- N on Si's site near the interface of pseudomorphic Si0.75Ge0.25 on Si(001), 2.4 Å into the Si from interface 1, at a site bonded to 4 Si: HSE06 (remark: one site in one model; this method missed its lab check; includes rebonding) ET,vert(+1→0) − EV(Si0.75Ge0.25) 0.49 eV, lattice relaxation energy following the vertical +1 → 0 transition 0.36 eV, ET,vert(0→+1) − EV(Si0.75Ge0.25) -0.24 eV, lattice relaxation energy following the vertical 0 → +1 transition 0.37 eV, configuration coordinate displacement ΔQ for the +1/0 transition 5.4 amu^½ Å
- Ti [P63/mmc], interstitial Ru: RPBE on r2SCAN geometries (remark: not checked against measurements) solution energy of Ru relative to bulk Ru 0.99 eV
- the reaction SiH3Cl* → SiH2Cl* + H* on Si-terminated IrSi(011) (axes b < a < c) precovered with 10.2 F per nm², 1.57 nm² cell: RPBE//rev-vdW-DF2 (remark: the surface itself rearranges; the layer rearranges into a lower form than its reference; an adsorbed state may be short-lived; it may split as it lands; the layer has a lower arrangement that the search missed; the saddle has no imaginary mode on a rigid slab; counts from the reactant's rearranged layer; the top may be too high, as its layer is in a higher form than the reactant's; the search may have missed a lower arrangement of the layer; may include a further rebuilding of the surface; DFT didn't follow the whole path; the reactant is unbound in this method, so this means little) intrinsic activation energy of the surface step, from the adsorbed reactant 0.43 eV
- the gas-phase ion-pair formation e⁻ + Hf(allyl)(NMe2)3 → Hf(allyl)(NMe2)2⁺ + NMe2⁻ + e⁻: PBE0-D3(BJ)//ωB97X-D3(BJ) (remark: not checked against measurements) thermodynamic threshold (T = 0 K) 8.36 eV